Crystal	Space group	Method	Result
ZrCo2RuB	P4/mmm, No. 123	r²SCAN	bare intraband plasma frequency ħω_p 2.66 eV; lowest bare plasma energy over all polarisations 2.16 eV; position of the lowest plasmon resonance 14.79 eV; α_s (opaque sample) 48 %; fraction of daylight transmitted by a 10-nm-thick film 15 %; width of the hyperbolic frequency range 0.00 eV
PdAuGa3	Immm	r²SCAN	bare intraband plasma frequency ħω_p 5.89 eV; lowest bare plasma energy over all polarisations 4.79 eV; position of the lowest plasmon resonance 14.50 eV; plasmonic figure of merit −ε′/ε″ at 633 nm 0.60; α_s (opaque sample) 26 %; fraction of daylight transmitted by a 10-nm-thick film 17 %
Ba4ONF2	P2/m	r²SCAN	bare intraband plasma frequency ħω_p 3.38 eV; position of the lowest plasmon resonance 1.57 eV; transparency window width above the plasmon energy 0.80 eV; α_s (opaque sample) 66 %; fraction of daylight transmitted by a 10-nm-thick film 90 %; width of the hyperbolic frequency range 0.00 eV
Li4RhH4	I4/m	r²SCAN	bare intraband plasma frequency ħω_p 4.03 eV; lowest bare plasma energy over all polarisations 3.47 eV; position of the lowest plasmon resonance 2.85 eV; transparency window width above the plasmon energy 0.00 eV; plasmonic figure of merit −ε′/ε″ at 633 nm 0.70; α_s (opaque sample) 50 %
Sr2MgPd4Sn3	P-4m2, No. 115	r²SCAN	bare intraband plasma frequency ħω_p 4.56 eV; lowest bare plasma energy over all polarisations 3.83 eV; position of the lowest plasmon resonance 11.39 eV; plasmonic figure of merit −ε′/ε″ at 633 nm 1.0; α_s (opaque sample) 34 %; fraction of daylight transmitted by a 10-nm-thick film 48 %
La2NiAl6Si4	R-3m, No. 166	r²SCAN	bare intraband plasma frequency ħω_p 3.37 eV; lowest bare plasma energy over all polarisations 2.03 eV; position of the lowest plasmon resonance 14.74 eV; α_s (opaque sample) 50 %; fraction of daylight transmitted by a 10-nm-thick film 26 %; width of the hyperbolic frequency range 0.00 eV
ScHfTi	Cmcm	r²SCAN	bare intraband plasma frequency ħω_p 2.77 eV; lowest bare plasma energy over all polarisations 2.42 eV; position of the lowest plasmon resonance 8.73 eV; α_s (opaque sample) 43 %; fraction of daylight transmitted by a 10-nm-thick film 20 %; width of the hyperbolic frequency range 0.00 eV
Ta6Nb	R-3, No. 148	r²SCAN	bare intraband plasma frequency ħω_p 7.59 eV; lowest bare plasma energy over all polarisations 7.51 eV; plasmonic figure of merit −ε′/ε″ at 633 nm 0.58; α_s (opaque sample) 32 %; fraction of daylight transmitted by a 10-nm-thick film 43 %; ⟨ε_2^inter⟩ (800–2500 nm) 9.1
Ta3PdAg	I4mm, No. 107	r²SCAN	bare intraband plasma frequency ħω_p 4.25 eV; lowest bare plasma energy over all polarisations 2.64 eV; position of the lowest plasmon resonance 12.83 eV; α_s (opaque sample) 42 %; fraction of daylight transmitted by a 10-nm-thick film 19 %; width of the hyperbolic frequency range 0.00 eV
Sc4InN2S	P-6m2, No. 187	r²SCAN	bare intraband plasma frequency ħω_p 3.66 eV; lowest bare plasma energy over all polarisations 1.05 eV; position of the lowest plasmon resonance 13.68 eV; α_s (opaque sample) 54 %; fraction of daylight transmitted by a 10-nm-thick film 41 %; width of the hyperbolic frequency range 0.00 eV
LiBaGe2	Pnma, No. 62	r²SCAN	bare intraband plasma frequency ħω_p 2.88 eV; lowest bare plasma energy over all polarisations 0.90 eV; position of the lowest plasmon resonance 11.43 eV; α_s (opaque sample) 62 %; fraction of daylight transmitted by a 10-nm-thick film 41 %; width of the hyperbolic frequency range 0.62 eV
Ba2Pt4InAs3	P-4m2, No. 115	r²SCAN	bare intraband plasma frequency ħω_p 3.76 eV; lowest bare plasma energy over all polarisations 2.21 eV; position of the lowest plasmon resonance 12.51 eV; plasmonic figure of merit −ε′/ε″ at 633 nm 0.22; α_s (opaque sample) 45 %; fraction of daylight transmitted by a 10-nm-thick film 36 %
TaGa2Al	I4/mmm	r²SCAN	bare intraband plasma frequency ħω_p 2.17 eV; lowest bare plasma energy over all polarisations 1.81 eV; position of the lowest plasmon resonance 17.53 eV; α_s (opaque sample) 49 %; fraction of daylight transmitted by a 10-nm-thick film 20 %; width of the hyperbolic frequency range 0.00 eV
ScPd7Ge2	I4/mmm, No. 139	r²SCAN	bare intraband plasma frequency ħω_p 3.97 eV; lowest bare plasma energy over all polarisations 3.85 eV; α_s (opaque sample) 43 %; fraction of daylight transmitted by a 10-nm-thick film 17 %; width of the hyperbolic frequency range 0.00 eV; ⟨ε_2^inter⟩ (800–2500 nm) 28
Sc6MgNi2	Immm, No. 71	r²SCAN	bare intraband plasma frequency ħω_p 1.50 eV; lowest bare plasma energy over all polarisations 1.34 eV; position of the lowest plasmon resonance 12.76 eV; plasmonic figure of merit −ε′/ε″ at 633 nm 0.21; α_s (opaque sample) 42 %; fraction of daylight transmitted by a 10-nm-thick film 30 %
Zr4Ti	Ibam, No. 72	r²SCAN	bare intraband plasma frequency ħω_p 2.45 eV; lowest bare plasma energy over all polarisations 2.40 eV; position of the lowest plasmon resonance 16.41 eV; plasmonic figure of merit −ε′/ε″ at 633 nm 0.02; α_s (opaque sample) 38 %; fraction of daylight transmitted by a 10-nm-thick film 17 %
BaSr2CaPt	P4/mmm, No. 123	r²SCAN	bare intraband plasma frequency ħω_p 2.82 eV; lowest bare plasma energy over all polarisations 2.76 eV; position of the lowest plasmon resonance 6.35 eV; plasmonic figure of merit −ε′/ε″ at 633 nm 1.1; α_s (opaque sample) 42 %; fraction of daylight transmitted by a 10-nm-thick film 61 %
TiCu2Zn3	P4/mmm, No. 123	r²SCAN	bare intraband plasma frequency ħω_p 5.50 eV; lowest bare plasma energy over all polarisations 3.86 eV; position of the lowest plasmon resonance 14.34 eV; plasmonic figure of merit −ε′/ε″ at 633 nm 0.42; α_s (opaque sample) 34 %; fraction of daylight transmitted by a 10-nm-thick film 32 %
Sc2MgHf	P4/mmm, No. 123	r²SCAN	bare intraband plasma frequency ħω_p 2.96 eV; lowest bare plasma energy over all polarisations 1.57 eV; position of the lowest plasmon resonance 13.99 eV; plasmonic figure of merit −ε′/ε″ at 633 nm 0.14; α_s (opaque sample) 40 %; fraction of daylight transmitted by a 10-nm-thick film 28 %
Sc2Co3Rh	P63/mmc, No. 194	r²SCAN	bare intraband plasma frequency ħω_p 2.64 eV; position of the lowest plasmon resonance 10.06 eV; α_s (opaque sample) 40 %; fraction of daylight transmitted by a 10-nm-thick film 17 %; width of the hyperbolic frequency range 0.00 eV; ⟨ε_2^inter⟩ (800–2500 nm) 45
Ni3S4	Fd-3m	r²SCAN	bare intraband plasma frequency ħω_p 2.90 eV; position of the lowest plasmon resonance 22.13 eV; plasmonic figure of merit −ε′/ε″ at 633 nm 0.30; α_s (opaque sample) 43 %; fraction of daylight transmitted by a 10-nm-thick film 32 %; ⟨ε_2^inter⟩ (800–2500 nm) 31
NiPdTaTe3	P21/m, No. 11	r²SCAN+rVV10	bare intraband plasma frequency ħω_p 2.18 eV; lowest bare plasma energy over all polarisations 0.70 eV; position of the lowest plasmon resonance 17.39 eV; α_s (opaque sample) 58 %; fraction of daylight transmitted by a 10-nm-thick film 33 %; width of the hyperbolic frequency range 0.00 eV
Hf2Ti3TaN6	C2/m, No. 12	r²SCAN	bare intraband plasma frequency ħω_p 7.07 eV; lowest bare plasma energy over all polarisations 6.65 eV; position of the lowest plasmon resonance 15.65 eV; plasmonic figure of merit −ε′/ε″ at 633 nm 3.5; α_s (opaque sample) 19 %; fraction of daylight transmitted by a 10-nm-thick film 57 %
Ru5Pt4	I4/mmm, No. 139	r²SCAN	bare intraband plasma frequency ħω_p 5.13 eV; lowest bare plasma energy over all polarisations 4.98 eV; plasmonic figure of merit −ε′/ε″ at 633 nm 0.81; α_s (opaque sample) 20 %; fraction of daylight transmitted by a 10-nm-thick film 9 %; width of the hyperbolic frequency range 0.00 eV